Computed values

compound, symmetry, case, functional, remark, result
hexagonal Ba2IrO6, #186, -, DFT (r2SCAN), -, Ba RMS displacement per axis at 0 K 0.040 Å; Ir RMS displacement per axis at 0 K 0.030 Å; O RMS displacement per axis at 0 K 0.064 Å
tetragonal Sr2Cu3AuSb4, #115, 197Au Mössbauer spectrum, DFT (r2SCAN), -, ΔEQ(Au) -0.47 mm/s; principal EFG component Vzz at the Au site -4.45 ×10²¹ V/m²; asymmetry parameter η of the Au EFG tensor 0.00
VNi4Ga3, P4/mmm, -, r²SCAN + spin-orbit coupling, -, magnetic anisotropy constant K -0.20 MJ/m³; magnetic anisotropy ΔE -0.12 meV per magnetic atom
Cd0.25Mg0.75SiAs2, I-42d, random alloy, hybrid DFT (HSE06), -, theoretical band gap bowing parameter 0.05 eV
monoclinic Zr5Ti7O24, #3, -, DFT (r2SCAN), -, electron polaron coupling constant α 6.49; polaron mass for holes 4.5 m_e
tetragonal Sc2IrGa, #123, -, DFT (r2SCAN), -, principal EFG component Vzz at the Ir site 4.59 ×10²¹ V/m²; asymmetry parameter η of the Ir EFG tensor 0.00
orthorhombic YRhIr2B2, #65, -, DFT (r2SCAN), -, absolute value of the nuclear quadrupole coupling constant of iridium 363 MHz; highest nuclear quadrupole resonance frequency of iridium 194 MHz; principal EFG component Vzz at the B site -0.37 ×10²¹ V/m²; absolute value of the nuclear quadrupole coupling constant of boron 0.362 MHz; highest nuclear quadrupole resonance frequency of boron 0.188 MHz
monoclinic Hg2CdTe3, #9, -, r²SCAN+rVV10, -, Hg RMS displacement per axis at 298 K 0.207 Å; Cd RMS displacement per axis at 298 K 0.170 Å; Te RMS displacement per axis at 298 K 0.153 Å
monoclinic MgMo2O7, #14, hole-type charge carriers, r²SCAN + spin-orbit coupling, "The holes are so heavy that they may hop rather than move in bands, which the calculation assumes", (S²σ/τ)_max at T = 300 K 5.1 ×10¹⁰ W/(m K² s)
monoclinic MgIr, #12, -, DFT (r2SCAN), -, principal EFG component Vzz at the Ir site 11.1 ×10²¹ V/m²; asymmetry parameter η of the Ir EFG tensor 0.85
CeYCu2Si2, P-3m1, -, DFT (r2SCAN), -, Ce 5d partial density of states at the Fermi level per eV per Ce atom 0.68; Ce 4f partial density of states at the Fermi level per eV per Ce atom 1.13; Y 4d partial density of states at the Fermi level per eV per Y atom 0.32; Cu 3d partial density of states at the Fermi level per eV per Cu atom 0.070; Si 3p partial density of states at the Fermi level per eV per Si atom 0.14
trigonal Mo2SeS3, #156, -, r²SCAN+rVV10 shifted to the HSE06 gap, -, absorption coefficient at 589 nm from direct transitions 8.1 per μm
monoclinic Cd5ZnO6, #12, -, DFT (r2SCAN), -, Cd RMS displacement per axis at 298 K 0.077 Å; Zn RMS displacement per axis at 298 K 0.090 Å; O RMS displacement per axis at 298 K 0.092 Å
a-O66.67Hf33.33, -, "copper-for-hafnium substitution, mean over sites", hybrid DFT (HSE06), this method missed its lab check; a learned potential made the glass; only 1 of 6 sites gave a value, "Et − EV, vertical transition -1 → 0 0.28 eV; vertical trap depth below the conduction band edge for q = -1 → 0 5.44 eV"
monoclinic Tl2AgHgCl6, #12, -, r²SCAN+rVV10, -, principal EFG component Vzz at the Ag site -2.36 ×10²¹ V/m²; asymmetry parameter η of the Ag EFG tensor 0.27; principal EFG component Vzz at the Hg site -43.5 ×10²¹ V/m²; asymmetry parameter η of the Hg EFG tensor 0.20
tetragonal Sc2IrPt3Sn4, #115, -, DFT (r2SCAN), -, principal EFG component Vzz at the Ir site -12.6 ×10²¹ V/m²; asymmetry parameter η of the Ir EFG tensor 0.00
baddeleyite (ZrO2), -, "silicon-for-oxygen substitution, site 4e at 0.43 0.17 0.66, in the growth that favours it most", r²SCAN with HSE06 band edges, further charges may be stable, formation energy at the VBM for charge state +1 1.14 eV
orthorhombic LaCo2Si, #63, -, r²SCAN + spin-orbit coupling, -, La orbital moment for magnetization along the c axis -0.012 μ_B
tetragonal SrCaMn2O6, #121, -, r²SCAN + spin-orbit coupling, -, Mn orbital moment for magnetization along the c axis -0.015 μ_B; manganese orbital moment m_orb for S ∥ a -0.016 μ_B
orthorhombic YMg2Au, #63, 197Au Mössbauer spectrum, DFT (r2SCAN), -, ΔEQ(Au) 0.74 mm/s; principal EFG component Vzz at the Au site 6.83 ×10²¹ V/m²; asymmetry parameter η of the Au EFG tensor 0.33
BaAg2GeS4, I-42m, "neutral Ge vacancy, Ge-rich", DFT (r2SCAN), -, formation energy without structural relaxation 5.40 eV
monoclinic TlSrMnBr5, #15, -, r²SCAN + spin-orbit coupling, -, orbital magnetic moment of manganese with spins along [1 0 0.11] 0.014 μ_B; orbital magnetic moment of manganese with spins along the b axis 0.013 μ_B
rhombohedral Mn3Cr3S8, #166, -, r²SCAN + spin-orbit coupling, -, Cr orbital moment for magnetization along the c axis -0.017 μ_B; chromium orbital moment m_orb for S ∥ a -0.017 μ_B
Sr5Mo2N7, P-1, -, HSE06 + spin-orbit coupling, -, intrinsic carrier concentration at 900 K 1.5e+15 per cm³
Ca3SiO, Imma, -, DFT (r2SCAN), -, polaron mass for holes 0.16 m_e
Ba3ZnON2, P4/mmm, "Pm on Ba's site, site 2h at 0.5 0.5 0.28, in the growth that favours it most", r²SCAN with HSE06 band edges, further charges may be stable, midgap formation energy 0.25 eV
monoclinic BaFeF5, #14, -, r²SCAN + spin-orbit coupling, -, magnetic anisotropy constant K 0.046 MJ/m³; magnetic anisotropy ΔE 0.031 meV per magnetic atom
Cd3BeS4, I-42m, -, DFT (r2SCAN), -, temperature derivative of thermal pressure in the a direction at 300 K 1.3 MPa/K; thermal pressure coefficient along the b axis at 300 K 1.3 MPa/K; c-axis thermal pressure coefficient at 300 K 1.2 MPa/K
monoclinic Yb2IrGe2, #12, 193Ir Mössbauer spectrum, DFT (r2SCAN), -, ΔEQ(Ir) 2.86 mm/s; principal EFG component Vzz at the Ir site 17.9 ×10²¹ V/m²; asymmetry parameter η of the Ir EFG tensor 0.46
rhombohedral PuHIBr, #160, -, r²SCAN+rVV10, -, DOS-weighted average of E − E_VBM over occupied I 5p states -2.64 eV; n(Br 4p) per atom summed over filled states 5.2; DOS-weighted average of E − E_VBM over occupied Br 4p states -3.60 eV
triclinic La2MgCrO6, #2, -, r²SCAN + spin-orbit coupling, -, orbital magnetic moment of chromium with spins along [0.40 1 −0.19] -0.032 μ_B; orbital magnetic moment of chromium with spins along [1 −0.54 0.36] -0.031 μ_B
YPdPt4Al2, I4/mmm, -, DFT (r2SCAN), -, principal EFG component Vzz at the Pt site 8.23 ×10²¹ V/m²; asymmetry parameter η of the Pt EFG tensor 0.82